{"formula": "monoclinic Se2 Te1", "sg": "#12", "xc": "optB88-vdW", "volume per atom [A^3/atom]": 28.7}